Computed values

At the SOGGA level, rhombohedral Mo2PtAl9 in R3, no. 146 shows a DOS within ~0.4 eV of EF of 0.397 states/eV per atom.
According to LDA, Y3Cu9ZnGa5 in C2/c (far pair) has a DOS within ~0.4 eV of EF of 0.489 states/eV per atom.
At the LDA level, Sn-site Al (Al_Sn) in hexagonal SnTe2 (tin ditelluride) in P63mc, no. 186 (on 1 of 8 sublattice sites) shows a DOS within ~0.4 eV of EF of 0.549 states/eV per atom.
According to rMS-RPBEl, Ti-site Zr (Zr_Ti) in orthorhombic TiAl2 in Cmmm, no. 65 (on 1 of 12 sublattice sites) has a DOS within ~0.4 eV of EF of 0.458 states/eV per atom.
At the OFR2 level, tetragonal Ti2IrRh9 in P4/mmm, no. 123 shows a DOS within ~0.4 eV of EF of 0.906 states/eV per atom.
At the WC level, orthorhombic SrAuP in Pmmm, no. 47 shows a DOS within ~0.4 eV of EF of 0.246 states/eV per atom.
At the rev-vdW-DF2 level, Pt-site Zn (Zn_Pt) (next to 4 Mg and 8 Pt) in tetragonal MgPt6Ga in P4/mmm, no. 123 (on 1 of 24 sublattice sites) shows a DOS within ~0.4 eV of EF of 0.630 states/eV per atom.
At the r²SCAN level, HfZrNiGeSi in Cm shows a DOS within ~0.4 eV of EF of 0.481 states/eV per atom and an energy of mixing ΔE_mix (reference states: Hf2NiGeSi and Zr2NiGeSi, both in space group C2/m) of 1.394 meV per atom.
According to PBEsol, the neutral Sn vacancy (V_Sn) in hexagonal Ba3SnN in P63/mmc, no. 194 (30-site supercell) has a DOS within ~0.4 eV of EF of 0.676 states/eV per atom.
According to SCAN+rVV10, a neutral Se interstitial (Se_i) in rhombohedral ScZrPSe in R3m, no. 160 (52-site supercell) has a DOS within ~0.4 eV of EF of 0.344 states/eV per atom.
According to r²SCAN, Ga-site Al (Al_Ga) (next to 4 Ni and 8 Rh) in tetragonal Rh4NiAuGa2 in P4/mmm, no. 123 (on 1 of 8 sublattice sites) has a DOS within ~0.4 eV of EF of 0.803 states/eV per atom, a spin polarisation of the electronic states near the Fermi level of -14.88 %, a total spin magnetic moment of the cell of 8.643 Bohr magnetons and a largest atomic spin magnetic moment of 1.000 Bohr magnetons.
At the optB86b-vdW level, tetragonal YSc2InC in P4/mmm, no. 123 shows a DOS within ~0.4 eV of EF of 0.359 states/eV per atom.